Calculated properties

We ran r2SCAN on L12 PdNi3 and found that its atomic volume is 11.7 Å³/atom.
When PtRhFeTi in I-4m2 is calculated with r2SCAN, the atomic volume is 14.2 Å³/atom.
We ran r2SCAN on PtCu5 in Cmmm and found that its atomic volume is 12.2 Å³/atom.
When Ti2Ta4C3As3 in C2/c is calculated with r2SCAN, the atomic volume is 13.8 Å³/atom.